Computed values

| compound | method | bulk modulus [GPa] | experiment |
|---|---|---|---|
| ilmenite-type NaNbO3 | PBEsol | 83 | NaNbO3 (Pbcm): bulk modulus = 157.5 GPa (298 K) |